Simulation summary

When monoclinic chromium(II) sulfide is calculated with HSE06, the calculated band gap is 1.68 eV.
We ran r2SCAN on scandium monosilicide (#225) and found that its net magnetic moment μ is 0.00 μB per atom.